Calculated properties

Q: What does SevenNet-l3i5 (machine-learned potential) give for NbRbSe3 (Amm2, no. 38)?
A: The wavenumber of the lowest-lying optical phonon at the Brillouin zone centre (negative if imaginary) is 39.93 cm^-1.